DFT results

Task: estimate the r2SCAN for the defects, against the other code's G0W0 band edges result for As2O5 [P212121].
Answer: p-type doping limit above the G0W0 VBM 2.00 eV and n-type pinning energy below the G0W0 conduction band minimum -0.83 eV

Task: estimate the r2SCAN for the defects, against the other code's G0W0 band edges result for MgZn3O4 [Cm, #8].
Answer: p-type doping limit above the G0W0 VBM 0.77 eV and n-type pinning energy below the G0W0 conduction band minimum -1.47 eV

Q: What does r2SCAN for the defects, against the other code's G0W0 band edges give for BaCa2In6O12 [P-6]?
A: The p-type doping limit above the G0W0 VBM is 1.67 eV and the n-type pinning energy below the G0W0 conduction band minimum is 1.33 eV.

Task: estimate the r2SCAN for the defects, against the other code's G0W0 band edges result for NaGaO2 [Pna21].
Answer: p-type doping limit above the G0W0 VBM 1.98 eV and n-type pinning energy below the G0W0 conduction band minimum -0.68 eV

Task: estimate the r2SCAN+rVV10 for the defects, against the other code's G0W0 band edges result for γ-GaSe [R3m].
Answer: p-type doping limit above the G0W0 VBM -0.26 eV and n-type pinning energy below the G0W0 conduction band minimum -0.28 eV

Q: What does r2SCAN for the defects, against the other code's G0W0 band edges give for X2-Y2SiO5 [C2/c, #15]?
A: The p-type doping limit above the G0W0 VBM is 1.75 eV and the n-type pinning energy below the G0W0 conduction band minimum is 0.68 eV.

Task: estimate the r2SCAN for the defects, against the other code's G0W0 band edges result for Li2SiO3 [Cmc2_1, #36].
Answer: p-type doping limit above the G0W0 VBM 2.35 eV and n-type pinning energy below the G0W0 conduction band minimum 1.44 eV

Q: What does r2SCAN for the defects, against the other code's G0W0 band edges give for Sr5CaO6 [C2/m]?
A: The p-type doping limit above the G0W0 VBM is 0.78 eV and the n-type pinning energy below the G0W0 conduction band minimum is 0.08 eV.

Q: What does r2SCAN for the defects, against the other code's G0W0 band edges give for CaAl2Si2-type BaCd2As2?
A: The p-type doping limit above the G0W0 VBM is -0.25 eV and the n-type pinning energy below the G0W0 conduction band minimum is -0.70 eV.

Q: What does r2SCAN for the defects, against the other code's G0W0 band edges give for Y2O2(O2) [C2/m, #12]?
A: The p-type doping limit above the G0W0 VBM is 0.69 eV and the n-type pinning energy below the G0W0 conduction band minimum is 3.22 eV.

Q: What does r2SCAN for the defects, against the other code's G0W0 band edges give for Sr2HfO4 [P4_2/ncm, #138]?
A: The p-type doping limit above the G0W0 VBM is 1.51 eV and the n-type pinning energy below the G0W0 conduction band minimum is 0.19 eV.

Task: estimate the r2SCAN for the defects, against the other code's G0W0 band edges result for double perovskite Sr2LuBiO6.
Answer: p-type doping limit above the G0W0 VBM 1.52 eV and n-type pinning energy below the G0W0 conduction band minimum 0.69 eV